Calculated properties

When Mn substituting for Pt in Y3Pt2AuZn3 (P31m) (1 in 6) is calculated with HISS, the electronic density of states near the Fermi level (within about 0.4 eV) is 0.540 states/eV per atom, the near-EF spin polarization is -1.37 %, the total magnetic moment per cell is 3.626 μ_B and the largest on-site spin moment is 4.521 μ_B.
We ran DFT-HSE06 on NbVInC (P-3m1) and found that its electronic density of states near the Fermi level (within about 0.4 eV) is 0.408 states/eV per atom, its GH is 110.0 GPa, its VRH Young's modulus is 269.7 GPa, its elastic tensor component C11 is 311.4 GPa, its elastic tensor component C12 is 87.25 GPa and its elastic tensor component C13 is 97.08 GPa.
We ran DFT-HSE06 on a Cu_Ag center in tetragonal AgAu₅ (P4/mmm) (substitution level 1/4) and found that its ΔE_sub is 0.1 eV.
We ran optB88-vdW on triclinic Nb₆Pd₃S₁₆Br₂ (P1) (dopants on mutually distant sites) and found that its electronic density of states near the Fermi level (within about 0.4 eV) is 0.229 states/eV per atom.
When Sc2Pb3Ge (Pm) is calculated with DFT-r2SCAN, the atomic volume is 24 Å3/atom.
We ran DFT-r2SCAN on the (110) surface of YIrGe (Pnma) (3.6 Å film) and found that its electronic density of states near the Fermi level (within about 0.2 eV) is 0.460 states/eV per atom.
When Nb2Ir9Rh (P4/mmm) is calculated with DFT (LDA), the enthalpy of formation is -0.4 eV per atom.
When monoclinic Zn₂HgTe₃ (Cc) is calculated with HSEsol, the calculated Eg (direct) is 1.222 eV and the hole effective mass (harmonic mean over directions) is 0.176 m0.
When Sr2CdO3 (P-3m1) is calculated with r2SCAN+rVV10, the enthalpy of formation is -2.5 eV per atom.
When a Ta_W⁰ center in monoclinic MoW₂TaSi₈ (C2/m) (36-atom supercell, elemental reference states) is calculated with r2SCAN+SOC (remark: doubtful: it includes the strain energy of another functional's geometry), the ΔEf is -0.2 eV.
We ran DFT (LDA) on a (1 1 0) slab of tetragonal AgNiMg₂ (P4/mmm) (10.8-Å-thick slab) and found that its E_vac − EF is 4.1 eV.
When a neutral Au vacancy in Pd5AuCu2 (I4/mmm) (32-atom cell, from the pure elements) is calculated with r2SCAN+rVV10+SOC, the ΔEf is 1.6 eV.